{"compound": "Al(CH₃CH(CH₂)CH₃)2(Me-amd)(ads) on NiAl(110) (Al/Ni termination)", "system": "Me-amd: N,N'-dimethylacetamidinate", "method": "r2SCAN+rVV10//rev-vdW-DF2", "remark": "the same calculation in rev-vdW-DF2 missed its lab check", "binding energy to the surface (negative if bound) [eV]": -1.67, "formation energy ΔEf with respect to solid aluminum and gaseous CH₄, NH₃ and H₂ [eV]": 7.97}
{"compound": "ZrCl4 adsorbed on amorphous Al2O3 with 7.2 OH per nm²", "system": "coverage 0.90 per nm², intact", "method": "ωB97M-V//r2SCAN+rVV10", "remark": "not checked against measurements; one small patch, and a learned potential made the glass; the surface is metastable, as it has a lower form; a bond of the surface opens", "ΔE_ads (negative means binding) [eV]": -2.81}
{"compound": "SiH₃(NiPr₂) adsorbed on amorphous SiO₂ functionalized with Si-CH₃ groups at 4.1 per nm²", "system": "molecularly adsorbed at 0.69 per nm²", "method": "RPBE-D3//r2SCAN+rVV10", "remark": "not checked against measurements; one small patch, and a learned potential made the glass", "ΔE_ads (negative means binding) [eV]": -0.60}
{"compound": "Ru(CO)4 adsorbed on Ru/Si-terminated CsCl-type RuSi(110) precovered with 10.3 H per nm²", "system": "surface cell area 0.97 nm²", "method": "RPBE//rev-vdW-DF2", "remark": "the same calculation in rev-vdW-DF2 missed its lab check on clean surfaces; the layer rearranges into a higher form than its reference, and a lower one may exist; it may split as it lands", "binding energy to the surface (negative if bound) [eV]": -1.32, "coverage-induced change in adsorption energy from the clean surface (positive if weaker) [eV]": 0.53}
{"compound": "cyclo[CH2CH2CH2CHCH] adsorbed on Al-terminated Al3Ta(110)", "method": "optB88-vdW//rev-vdW-DF2", "remark": "the same calculation in rev-vdW-DF2 missed its lab check", "binding energy to the surface (negative if bound) [eV]": -0.69, "ΔE_form (ref. CH₄(g) and H₂(g)) [eV]": 4.11}
{"compound": "HNMe2 adsorbed on hydroxylated bixbyite Y2O3(111), with 3.1 bridging OH per nm²", "system": "coverage 0.52 per nm², intact", "method": "r2SCAN+rVV10 in VASP", "remark": "not checked against measurements", "ΔE_ads (negative means binding) [eV]": -1.09}
{"compound": "C₂H₄/H/Si₀.₅Ge₀.₅(100)-(2×1) with 1 ML H, i.e. one H per surface dimer atom", "system": "molecularly adsorbed at 0.82 per nm²", "method": "HSE06-D3//r2SCAN+rVV10", "remark": "not checked against measurements; one random arrangement of the alloy; at best metastable, as a reacted form is lower in r2SCAN+rVV10", "ΔE_ads (negative means binding) [eV]": -0.23}
{"compound": "CF₂ adsorbed on the clean anatase TiO₂(101) surface", "system": "molecularly adsorbed at 0.86 per nm²", "method": "RPBE-D3//r2SCAN+rVV10", "remark": "not checked against measurements; at best metastable, as a reacted form is lower in r2SCAN+rVV10", "ΔE_ads (negative means binding) [eV]": -1.14}
{"compound": "MoBr₄ adsorbate on Mo₃Si(110), Si-terminated", "method": "r2SCAN+rVV10//rev-vdW-DF2", "remark": "the same calculation in rev-vdW-DF2 missed its lab check", "binding energy to the surface (negative if bound) [eV]": -3.33, "formation energy referenced to solid Mo and gas-phase HBr and H₂ [eV]": -4.55}
{"compound": "NMe3 adsorbed on Si(100)-(2×1), with one H on each dimer atom", "system": "molecularly adsorbed at 0.85 per nm²", "method": "HSE06-D3//r2SCAN+rVV10", "remark": "not checked against measurements", "ΔE_ads (negative means binding) [eV]": -0.32}
{"compound": "MeOH adsorbed on bare monoclinic WO3(001)", "system": "coverage 0.92 per nm², intact", "method": "HSE06-D3//r2SCAN+rVV10", "ΔE_ads (negative means binding) [eV]": -1.11}
{"compound": "HCl adsorbed on diamond(111), with one H on each top C atom", "system": "coverage 1.14 per nm², intact", "method": "r2SCAN+rVV10", "remark": "not checked against measurements", "ΔE_ads (negative means binding) [eV]": -0.14}